Relaxed structures from a DFT study of these cases:
- bulk tetragonal (P4mm) BaTiO3; stress-free
- bulk bcc Fe; stress-free
- a shorted capacitor of tetragonal (P4mm) BaTiO3 (001) between Fe(001) electrodes; 16 cation planes thick, ending in TiO2 below and BaO above, bcc Fe strained to fit the film, abrupt single-domain model

They can include metastable forms, forms that only their symmetry keeps from distorting, and reference structures, such as a clean host or a free molecule. Many lattices were held, and may come from another functional. Learned potentials proposed many of the starting structures, and made any amorphous part.

A periodic stack of film and electrode (8 Ba, 14 Fe, 24 O and 8 Ti atoms, net moment 37.6 μB), relaxed in r2SCAN+rVV10 with its third lattice vector free:
54
Lattice="3.9652 0 0 0 3.9652 0 0 1.9826 43.4885" pbc="T T T"
Ba 0 3.965 0.033
O 1.983 1.983 0.139
Ti 1.983 1.983 2.002
O 0 1.983 2.114
O 1.983 3.965 2.114
Ba 0 3.965 4.075
O 1.983 1.983 4.18
Ti 1.983 1.983 6.032
O 0 1.983 6.158
O 1.983 3.965 6.159
Ba 0 3.965 8.118
O 1.983 1.983 8.228
Ti 1.983 1.983 10.074
O 0 1.983 10.206
O 1.983 3.965 10.207
Ba 0 3.965 12.165
O 1.983 1.983 12.282
Ti 1.983 1.983 14.123
O 0 1.983 14.26
O 1.983 3.965 14.26
Ba 0 3.965 16.219
O 1.983 1.983 16.341
Ti 1.983 1.983 18.18
O 0 1.983 18.319
O 1.983 3.965 18.32
Ba 0 3.965 20.275
O 1.983 1.983 20.402
Ti 1.983 1.983 22.239
O 0 1.983 22.379
O 1.983 3.965 22.38
Ba 0 3.965 24.324
O 1.983 1.983 24.475
Ti 1.983 1.983 26.323
O 0 1.983 26.437
O 1.983 3.965 26.438
Ba 0 3.965 28.277
O 1.983 1.983 28.583
Fe 1.983 1.983 30.511
Fe 0 3.965 31.056
Fe 0 1.983 32.323
Fe 1.983 3.965 32.322
Fe 1.983 1.983 33.797
Fe 0 3.965 33.793
Fe 0 1.983 35.254
Fe 1.983 3.965 35.254
Fe 1.983 1.983 36.736
Fe 0 3.965 36.723
Fe 0 1.983 38.148
Fe 1.983 3.965 38.223
Fe 1.983 1.983 39.649
Fe 0 3.965 39.648
Ti 1.983 3.965 41.527
O 1.983 1.983 41.579
O 0 3.965 41.579

A periodic stack of film and electrode (8 Ba, 14 Fe, 24 O and 8 Ti atoms, net moment 37.6 μB), relaxed in r2SCAN+rVV10 with its third lattice vector free:
54
Lattice="3.9652 0 0 0 3.9652 0 0 -1.9826 43.4793" pbc="T T T"
Ba 0 0 0.115
O 1.983 0 1.961
O 0 1.983 1.961
Ti 1.983 1.983 2.078
O 1.983 1.983 3.926
Ba 0 0 4.073
O 1.983 0 6.016
O 0 1.983 6.017
Ti 1.983 1.983 6.155
O 1.983 1.983 7.994
Ba 0 0 8.12
O 1.983 0 10.077
O 0 1.983 10.077
Ti 1.983 1.983 10.215
O 1.983 1.983 12.056
Ba 0 0 12.174
O 1.983 0 14.131
O 0 1.983 14.131
Ti 1.983 1.983 14.265
O 1.983 1.983 16.109
Ba 0 0 16.222
O 1.983 0 18.178
O 0 1.983 18.178
Ti 1.983 1.983 18.307
O 1.983 1.983 20.155
Ba 0 0 20.263
O 1.983 0 22.22
O 0 1.983 22.221
Ti 1.983 1.983 22.344
O 1.983 1.983 24.197
Ba 0 0 24.3
O 1.983 0 26.259
O 0 1.983 26.259
Ti 1.983 1.983 26.369
O 1.983 1.983 28.234
Ba 0 0 28.337
O 1.983 0 30.278
O 0 1.983 30.278
Ti 1.983 1.983 30.331
Fe 1.983 0 32.207
Fe 0 1.983 32.208
Fe 1.983 1.983 33.635
Fe 0 0 33.709
Fe 1.983 0 35.123
Fe 0 1.983 35.136
Fe 0 0 36.607
Fe 1.983 1.983 36.607
Fe 1.983 0 38.064
Fe 0 1.983 38.068
Fe 0 0 39.54
Fe 1.983 1.983 39.54
Fe 0 1.983 40.808
Fe 1.983 0 41.353
O 1.983 0 43.282
